First-principles data

GGA-PBEsol predicts that the band of the Si-O stretch of OH bonded to Si (mixed with the bend of OH bonded to Si; motion of the slab's own bonds; the lower in wavenumber of 2 such; 2 modes per cell) at the reacting site before the step O-SiMe3* + SiH2(NEt2)2 → O-SiH2(NEt2)* + SiMe3(NEt2) (earlier: SiMe3(NMe2) binds at O-H and loses NMe2 as HNMe2) on α-cristobalite SiO2(101) with 4.9 single silanols per nm² (1.6 nm² cell) has an avg. bond length (stretching bonds) of 1.643 Å.